DFT results

At the r²SCAN ΔSCF on r²SCAN+rVV10 geometries level, a surface Mo atom (bonded to H and 10 Mo, and to As of the adsorbate; level with the adsorbate-free surface's top heavy atom) beside reacted AsH3 (split into As (on Mo) and 3 × H (on Mo)) on bare Mo(110) surface (coverage 0.89 per nm²) (remark: its lab check passed, but had no case like this; other products may be lower) shows a binding energy of the Mo 3d5/2 photoemission line (zero at the Fermi level, calibrated using one measured line) of 227.84 eV, a Mo 3d5/2 CLS relative to the substrate component of -0.06 eV, an initial-state component of the Mo 3d5/2 binding energy shift with respect to the substrate line of 0.03 eV and a Mo 3d5/2 final-state shift vs. the substrate line of -0.09 eV.